{"formula": "AlN(0001), with OH on three in four of the top Al atoms and H2O on the rest", "case": "Al atom (bonded to 3 Cl, and to 3 O of the surface) of intact adsorbed AlCl3, coverage 1.00 per nm²", "xc": "r2SCAN ΔSCF on r2SCAN+rVV10 geometries", "remark": "its lab check passed, but had no case like this; the slab has an unscreened polarization field; the surface is metastable, as it has a lower form; a bond of the surface opens", "final-state term of ΔEB(Al 2p3/2) relative to the substrate peak [eV]": 0.47}